compound; symmetry; system; method; result
MoMnFeAl; P4mm; -; HSE06; "C13 121.6 GPa; C33 421.7 GPa; C44 149.3 GPa; Poisson's ratio (Voigt–Reuss–Hill average) 0.226; longitudinal wave speed cL in a polycrystal 7.522 km/s; transverse elastic wave velocity in the polycrystal 4.475 km/s"
Na2LaTlI6; R3, No. 146; under 2 GPa pressure; PET-OMAD-S (machine-learned potential); volume 36.8 Å³ per atom